First-principles data

rev-vdW-DF2 predicts that the reaction Ir(C2H4)* → Ir* + C2H4* on Ir(111) precovered with 3.9 CO per nm² (1.03 nm² cell) (remark: this method puts whole depositions too far uphill) has a surface reaction energy ΔE, each adsorbate in its own cell of 1.08 eV.

DFT (PBEsol) gives wurtzite AlN with Mg on 16.7% of the cation sites and Si on 16.7% of the cation sites ((0001) film at +3% biaxial strain, one quasi-random Al32Mg8Si8N48 cell) (remark: the same calculation in r2SCAN+rVV10 missed its lab check) an ordinary component of the high-frequency dielectric tensor, E ⊥ c of 4.71 and an electronic contribution-only relative permittivity ε∞,33, 3 ∥ c of 4.88.